DFT results

According to r2SCAN+rVV10, a shorted TiN/PbZr0.5Ti0.5O3/TiN ferroelectric capacitor (tetragonal P4mm film, all layers (001)-oriented) (17 cation planes thick, ending in (Zr,Ti)O2, ordered alloy, rock-salt TiN strained to fit the film, abrupt single-domain model, at the interface that the polarization points toward) (remark: not checked against measurements; the electrode is strained by up to 5.5%) has an areal density of contacts from the film's Ti to the electrode's N of 3.1 per nm², a shortest length of contacts from the film's Ti to the electrode's N of 2.04 Å, a mean length of contacts from the film's Ti to the electrode's N of 2.04 Å, an areal density of contacts from the film's Zr to the electrode's N of 3.1 per nm², a shortest length of contacts from the film's Zr to the electrode's N of 2.17 Å and a mean length of contacts from the film's Zr to the electrode's N of 2.17 Å.